Calculated properties

α-quartz germanium dioxide, under uniaxial strain of +0.75% in the [1-100] direction by rigid-ion Morse (force field) -> energy relative to the unstrained cell 0.127 meV/atom, uniaxial stress, positive in tension 0.281 GPa
CaPdBN in P4/nmm, (110) plane strained biaxially by +3% by rMS-RPBEl (remark: doubtful) -> energy relative to the unstrained cell 19.70 meV/atom